Simulation summary

amorphous InGaZnO4 cooled from the melt at 270 K/ps, O atom (bonded to 2 In and 1 Ga; 2.39 Å from the defect) at an O vacancy (charge 0; the missing O was bonded to 3 In and 1 Ga; nearest metals In at 1.5 Å, In at 2.1 Å, In at 2.4 Å, Ga at 2.8 Å and In at 3.7 Å) by HSE06 on r²SCAN geometries (remark: such values missed their lab check; a learned potential made the glass) → C_Q(¹⁷O) 4.06 MHz